## GaAlNAs (space group R3m), (11-20) surface, 7.1 Å film
LDA results
electron affinity χ: 4.2 eV

## CaC2 (space group I4/mmm), (0 0 1)-oriented surface, 9.5 Å film
LDA results
electron affinity χ: 4.5 eV

## phenacite-type Ge3N4, (0001)-oriented surface, 7.8 Å film
PBEsol results
electron affinity χ: 5.3 eV

## Ga2AlP3 (space group P3m1), (11-20)-oriented surface, 5.8 Å film
PBEsol results
electron affinity χ: 5.2 eV

## K4ZnP2 (space group R-3m), (11-20)-oriented surface, 11.3 Å film
LAK results
electron affinity χ: 2.0 eV

## Si2CGe (space group P3m1), (11-20)-oriented surface, 8.5 Å film
PBEsol results
electron affinity χ: 4.5 eV

## Hf3SeS5, sheet
PBEsol results
electron affinity χ: 5.2 eV

## Ga2SeS (space group R3m), sheet, 1 layer
optB88-vdW results
remark: doubtful
electron affinity χ: 4.3 eV

## In2AlN3, (100) film, about 10 Å thick (on the ordered crystal's own axes)
revTPSS results
electron affinity χ: 4.3 eV

## AlN, (001) film, about 10 Å thick
revPBE results
electron affinity χ: 1.3 eV

## zinc-blende MgSe (space group F-43m), (110) surface, 8.4 Å film
vdW-DF results
electron affinity χ: 3.3 eV

## CdHfAs2O8 (space group I-4m2), (1 0 0)-oriented surface, 10.3 Å film
PBE results
electron affinity χ: 4.8 eV